Computed values

Ga₃ZnAg₈Li₄ (#221) / PBEsol / formation enthalpy -0.24 eV per atom
AlGaInSb₃ (#44) / r²SCAN+SOC (remark: doubtful: it includes the strain energy of another functional's geometry) / formation enthalpy -0.23 eV per atom
ZrVC2 (R-3m) / PBEsol / formation enthalpy -0.63 eV per atom
In₅AsSb₄ (#119) / PBE / formation enthalpy -0.13 eV per atom